Computed values

## β-SiC (110), hydrogen-terminated film, 6.2 Å thick
PBE results
remark: doubtful: it includes the strain energy of another functional's geometry
surface energy referenced to the bulk and molecular H2: -0.074 J/m2

## Hf2Sn6PS15 [C2/m, monoclinic], middle pair
AM05 results
total spin moment per cell: 2 Bohr magnetons
max. atomic spin moment ms: 0.245 Bohr magnetons

## InGa3C3 [P-6m2]
PBEsol results
a: 3.449 Å
unit-cell edge length c: 9.736 Å
density: 5.960 g/cm3
average nearest-neighbor distance ⟨dNN⟩: 2.045 Å
shortest interatomic distance d_min: 1.991 Å

## SnHfNb2S8 [P3m1], neutral S vacancy (site 2 of 8), 48-atom cell, from the pure elements
LDA results
remark: doubtful: it includes the strain energy of another functional's geometry
formation energy: 4.31 eV

## W2MoSi6 [C222, orthorhombic]
HSEsol results
calculated min. direct gap: 1.030 eV

## TiNbSi4 (010) [Amm2, orthorhombic], 7.0 Å thick
PBEsol results
electronic density of states near the Fermi level (within about 0.2 eV): 0.503 states/eV per atom

## vacancy-ordered double perovskite Cs2MoCl6 [Fm-3m], (111) surface, 6.1 Å film
PBE results
average nearest-neighbor distance ⟨dNN⟩: 2.673 Å
separation of the film's two opposite outermost atomic planes: 2.772 Å
shortest interatomic distance d_min: 2.403 Å

## lonsdaleite (C) [P63/mmc]
HSE06@PBE results
calculated min. direct gap: 6.281 eV
expt.: C (diamond, Fd-3m): smallest direct gap 7.3 eV (Γ25'v to Γ15c)